Simulation summary

According to DFT (r2SCAN), GaAl<sub>3</sub>N<sub>4</sub> (Cm) has a LTC in the direction of easiest heat flow at 300 K from the phonon Boltzmann equation at the r2SCAN level of 173.15 W/mK and a κ<sub>L</sub>(isotopically pure)/κ<sub>L</sub>(natural) − 1 (r2SCAN, 300 K) of 3.8 %.

According to DFT (r2SCAN), MgGaAlO<sub>4</sub> (P4<sub>1</sub>22) has a LTC in the direction of easiest heat flow at 300 K from the phonon Boltzmann equation at the r2SCAN level of 22.18 W/mK.